| Formula | Symmetry | Method | Formation energy [eV atom⁻¹] |
|---|---|---|---|
| monoclinic Ir$_{32}$In$_{15}$SiB$_{32}$ | #12 | r²SCAN | -0.22 |
| triclinic KAg$_7$Al$_8$O$_{16}$ | #1 | r²SCANh | -2.21 |
| tetragonal LaNi$_2$GeSb | #129 | r²SCAN | -0.76 |
| cubic Sc$_{31}$MoAg$_{32}$ | #229 | r²SCAN | -0.23 |
| Pb7MgGa16Te16Se16 | C2 | HSEsol | -0.55 |
| InNbO3 | P1 | HSE06 | -2.15 |
| trigonal K$_2$Ga$_4$O$_7$ | #162 | r²SCAN+rVV10 | -2.13 |
| ilmenite-type zinc tin trioxide | #148 | r²SCAN | -1.72 |